Computed values

A neutral Se vacancy (site 4 of 7) in W4Se7Te (Pm) (24-atom cell) was studied in PBE, where its calculated widest gap near the Fermi level equals 0.446 eV and its calculated gap between filled and empty levels equals 0.446 eV.
Within r2SCAN, In substituting for Ge in ordered TiTaSi1.5Ge0.5 (Pm) (1 in 4) is found to have a substitution energy of 0.85 eV.
The (110) facet of L10 FeNi (10.5 Å film) was studied in PBEsol (remark: doubtful), where its spin polarisation near the Fermi level equals -61.40 %.
A 2D sheet of MoSSe was studied in r2SCAN (remark: doubtful), where its hole mass (harmonic mean over directions) equals 0.571 m_e.
A neutral Se antisite on the As site (6-fold site) in a sheet of As2Se3 (arsenic triselenide) (30-atom cell, Se-rich) was studied in PW91 (remark: doubtful: it includes the strain energy of another functional's geometry), where its defect formation energy equals 1.18 eV.
ordered Sn0.625Si0.375 (P-43m) was studied in PET-OMAD-S (machine-learned potential), where its volume equals 28.8 Å³ per atom.
Within r2SCAN, a neutral Nb antisite on the Al site (next to 8 Al, 2 Nb and 2 W) in Al6WNb (P4/mmm) (32-atom cell, from the pure elements) is found to have a defect formation energy of 1.10 eV.
V2LuYO8 (I-4m2) was studied in PET-MAD-S 1.6+D3(BJ) (machine-learned potential) (remark: without LO-TO splitting), where its top optical phonon equals 896 cm⁻¹.
A sheet of ZrSn2S6 (C2/m) (2 layers) was studied in rev-vdW-DF2, where its ionization potential equals 6.74 eV.
The (110) facet of NiPt2Co (Pmmm) (6.4 Å film) was studied in MACE-MPA-0 (machine-learned potential), where its surface energy equals 1.74 J/m².
The (001) facet of FeSi-type SnRh (5.1 Å film) was studied in LDA, where its work function equals 4.67 eV.
Within PBE, Al substituting for Si in C54-titanium disilicide (under +1% of biaxial strain in the (001) plane, 1 in 24) is found to have a density of states within about 0.4 eV of the Fermi level of 0.398 states/eV per atom.
A neutral vacant N site in ordered Hf0.5Zr0.5N (R-3m) (28-atom cell) was studied in r2SCAN, where its mean outward shift of the defect site's first shell of neighbours equals 0.038 Å and its largest shift of a host atom equals 0.046 Å.
Within PBE, the (11-20) facet of rhombohedral bismuth (R-3m) (11.5 Å film) is found to have a mean distance to the nearest neighbour of 3.005 Å, a distance between the film's outermost nuclei of 8.799 Å and a shortest distance between two atoms of 2.915 Å.
SnPbSeTe (R3m) was studied in B3LYP, where its calculated widest gap near the Fermi level equals 1.121 eV and its calculated gap between filled and empty levels equals 1.121 eV.
A neutral vacant O site (next to 1 Ga and 3 In) in ordered InGa0.5Al0.5O3 (P-6m2) (30-atom cell) was studied in HSE06, where its calculated widest gap near the Fermi level equals 1.379 eV and its calculated gap between filled and empty levels equals 1.368 eV.
Within WC, CSi3 (P3m1) is found to have a calculated band gap of 0.00 eV.
The (11-20) facet of ordered Mg0.5Zn0.5O (R-3m) (7.6 Å film) was studied in PBE+D3, where its ionization potential equals 4.71 eV.
The (11-20) facet of Ga5Sb4Bi (R3m) (6.6 Å film) was studied in PBE, where its mean distance to the nearest neighbour equals 2.697 Å, its distance between the film's outermost nuclei equals 5.131 Å and its shortest distance between two atoms equals 2.671 Å.
A neutral N vacancy (site 3 of 3) in TaNb4N5 (P-6m2) (40-atom cell, from the pure elements) was studied in PBEsol, where its defect formation energy equals 4.89 eV.
Bi4PO4Cl (C2/m) was studied in PBE, where its volume equals 19.5 Å³ per atom.
NaSbSe2 (Fd-3m) was studied in PBE+rVV10L (remark: doubtful: it includes the strain energy of another functional's geometry), where its energy of formation equals -0.64 eV per atom.
WNb5Ta2C2N6 (I4mm) was studied in LDA (remark: doubtful: the cell and its end members may not have kept one structure), where its energy of mixing from TaNb3CN3 and TaW3CN3 in the P4mm structure equals 20.68 meV/atom.
Ga2Al3NP4 (Cm) was studied in PBEsol, where its lattice constant a equals 12.30 Å, its lattice constant b equals 3.706 Å, its lattice constant c equals 9.105 Å, its density equals 3.323 g/cm³, its mean distance to the nearest neighbour equals 2.186 Å and its β of the conventional cell equals 120.4 °.
In4NPAs2 (R3m) was studied in PBEsol, where its density of states within about 0.4 eV of the Fermi level equals 0.090 states/eV per atom.
A neutral vacant Ti site (site 1 of 2) in Ti3SrBa2O9 (Pm) (30-atom cell) was studied in PBEsol (remark: doubtful: it relaxed to a cell whose proportions differ from the given one's by over 8%), where its net spin moment of the cell equals 3.999 μB and its largest spin moment on one atom equals 0.403 μB.
The (100) surface of rutile VO2 (P42/mnm) (4.5 Å film) was studied in PBE, where its work function equals 5.53 eV. Experiment gives VO2 (P21/c) a work function of 4.81 eV.
PdAs2 (palladium diarsenide) (C2/c) was studied in r2SCAN (remark: doubtful: it includes the strain energy of another functional's geometry), where its energy of formation equals -0.32 eV per atom.
K substituting for Rb in Rb (Im-3m) (1 in 32) was studied in PBEsol, where its substitution energy equals 0.02 eV.
The (110) facet of titanium dioxide(B) (C2/m) (10.7 Å film) was studied in PBE (remark: doubtful: it includes the strain energy of another functional's geometry), where its surface energy equals 0.59 J/m². As measured, TiO2 (rutile, P42/mnm) has a mean surface energy of 2.2 J/m² (calorimetry).
Within HSE06, Si6Ge5C (Cm) is found to have a calculated widest gap near the Fermi level of 0.711 eV and a calculated gap between filled and empty levels of 0.711 eV.
Neutral Li at an interstitial site in Hf3S2Se3Te (P3m1) (36-atom cell, from the pure elements) was studied in PBE+D3(BJ), where its defect formation energy equals -1.65 eV.